According to transition-state theory on HSE06-D3(BJ)//r2SCAN+rVV10 with a CCSD(T) cluster correction, the reaction SnH4(g) + H* → SnH3* + H2(g) (exchange with a surface group; the two bonds swap partners) at a surface Ge atom on H-covered Ge(001)-2×1 (2.56 nm² cell) (remark: not checked against measurements) has a log10 r (r in s⁻¹ per free site), from the gas phase at 1 Torr and 300 °C of -12.6, a log10 r (r in s⁻¹ per free site), from the gas phase at 1 Torr and 400 °C of -10.3, a log10 r (r in s⁻¹ per free site), from the gas phase at 1 Torr and 500 °C of -8.5, a log10 k_ads→TS (k in s⁻¹) at 300 °C of -5.7, a log10 k_ads→TS (k in s⁻¹) at 400 °C of -3.1 and a log10 k_ads→TS (k in s⁻¹) at 500 °C of -1.1.
At the transition-state theory on HSE06-D3(BJ)//r2SCAN+rVV10 with a ωB97M-V cluster correction level, the etch step (*Si)GeH2Cl + H2O(g) → *SiH + GeH2Cl(OH)(g) (H2O breaking the last Ge-Si back bond) on Si(111):H (1 H per top Si) (cell area 1.15 nm²) (remark: r2SCAN+rVV10 missed its lab check on barriers; a lower path may exist) shows a log₁₀ of the barrier-crossing rate (s⁻¹ per free site) from the gas phase at 25 °C and 1 Torr of -26.8, a log₁₀ of the barrier-crossing rate (s⁻¹ per free site) from the gas phase at 250 °C and 1 Torr of -14.4, a log₁₀ of the barrier-crossing rate (s⁻¹ per free site) from the gas phase at 600 °C and 1 Torr of -7.7, a log10 of the elementary-step rate constant in s⁻¹ from the adsorbed state at T = 25 °C of -21.3 and a log10 of the elementary-step rate constant in s⁻¹ from the adsorbed state at T = 250 °C of -7.8.
At the transition-state theory on r2SCAN+rVV10 level, the reaction Ga-N-H* + SiH2I2 → Ga-N-SiH2I* + HI (next cycle's ligand exchange; following N-H* + GaMe3 → N-GaMe2* + CH4 and then N-GaMe2* + NH3 → N-GaMe(NH2)* + CH4 and then N-GaMe(NH2)* + NH3 → N-Ga(NH2)2* + CH4; the grafted Ga is bonded to one N and one NH2 of the surface) on NH2/NH-terminated β-Si3N4(0001) (6.0 and 6.0 nm⁻², respectively) (cell area 1.50 nm²) (remark: this method missed its lab check on barriers; a higher saddle may lie on the way) shows a log10 of the barrier-crossing rate in s⁻¹ per vacant site from the gas phase at 400 °C and 1 Torr of 1.4, a log10 surface reaction rate constant (s⁻¹, from the adsorbed state, 100 °C) of -6.6, a log10 surface reaction rate constant (s⁻¹, from the adsorbed state, 200 °C) of -2.5, a log10 surface reaction rate constant (s⁻¹, from the adsorbed state, 300 °C) of 0.2 and a log10 surface reaction rate constant (s⁻¹, from the adsorbed state, 400 °C) of 2.0.
At the transition-state theory on HSE06-D3(BJ)//r2SCAN+rVV10 level, the reaction O-Mg(EtCp)* + O3 → O-Mg(EtCpO3)* (oxidant's insertion; following O-H* + Mg(EtCp)2 → O-Mg(EtCp)* + EtCpH; the grafted Mg is bonded to one O and one OH of the surface) on SiO2(101) surface (α-cristobalite) bearing 4.9 OH/nm² as single silanols (1.63 nm² supercell) (remark: not checked against measurements; one determinant describes ozone poorly) shows a log10 r (r in s⁻¹ per free site), from the gas phase at 1 Torr and 100 °C of -2.3, a log10 r (r in s⁻¹ per free site), from the gas phase at 1 Torr and 200 °C of -1.6, a log10 r (r in s⁻¹ per free site), from the gas phase at 1 Torr and 300 °C of -1.1, a log10 r (r in s⁻¹ per free site), from the gas phase at 1 Torr and 400 °C of -0.8, a log10 k_ads→TS (k in s⁻¹) at 100 °C of 5.6 and a log10 k_ads→TS (k in s⁻¹) at 200 °C of 6.9.
At the transition-state theory on rev-vdW-DF2//r2SCAN+rVV10 level, the etch step CF4(g) → CF3 (on 1 Ni) + F (on 3 Ni) (CF4 breaking its C-F bond) on bare Ni(111) surface (0.83 nm² supercell) (remark: not checked against measurements) shows a log10 r (r in s⁻¹ per free site) from the gas phase at 1 Torr, 25 °C of -22.5, a log10 r (r in s⁻¹ per free site) from the gas phase at 1 Torr, 250 °C of -11.1, a log10 r (r in s⁻¹ per free site) from the gas phase at 1 Torr, 600 °C of -4.8 and a log10 k_ads→TS (s⁻¹) at 25 °C, adsorbed state as reactant of -14.3.
At the transition-state theory on RPBE//r2SCAN+rVV10 level, the ligand transfer O* + MoF6 → O-MoF5* + F*, which hands F to a top Ti atom (originally bonded to 5 O) on bare rutile TiO2(110) (1.15 nm² cell) (remark: not checked against measurements; a barrierless path may exist; sensitive to the slab's thickness) shows a log10 r (r in s⁻¹ per free site) from the gas phase at 1 Torr, 150 °C of -9.0, a log10 r (r in s⁻¹ per free site) from the gas phase at 1 Torr, 250 °C of -7.1 and a log10 r (r in s⁻¹ per free site) from the gas phase at 1 Torr, 350 °C of -5.8.
According to transition-state theory on RPBE//r2SCAN+rVV10, the reaction O-GaEt2* + N2O → O-GaEt(OEt)* + N2 (oxidant's insertion; following O-H* + GaEt3 → O-GaEt2* + C2H6; the grafted Ga is bonded to one O and one OH of the surface) on hydroxylated β-Ga2O3(010) with 5.8 terminal and 5.8 bridging OH/nm² (1.37 nm² supercell) (remark: not checked against measurements) has a log10 r (r in s⁻¹ per free site), from the gas phase at 1 Torr and 100 °C of -25.8, a log10 r (r in s⁻¹ per free site), from the gas phase at 1 Torr and 200 °C of -19.6, a log10 r (r in s⁻¹ per free site), from the gas phase at 1 Torr and 300 °C of -15.6 and a log10 r (r in s⁻¹ per free site), from the gas phase at 1 Torr and 400 °C of -12.8.
According to transition-state theory on r2SCAN+rVV10, the etch step Br2(g) → Br (on 1 Al) + Br (on 1 O), with the surface's O-Al formed (Br2 breaking its Br-Br bond) on adsorbate-free (0001) surface of alpha-phase Al2O3 (cell area 1.37 nm²) (remark: not checked against measurements) has a log₁₀ of the barrier-crossing rate (s⁻¹ per free site) from the gas phase at 600 °C and 1 Torr of 3.7, a log10 of the elementary-step rate constant in s⁻¹ from the adsorbed state at T = 25 °C of 5.3, a log10 of the elementary-step rate constant in s⁻¹ from the adsorbed state at T = 250 °C of 8.4 and a log10 of the elementary-step rate constant in s⁻¹ from the adsorbed state at T = 600 °C of 10.0.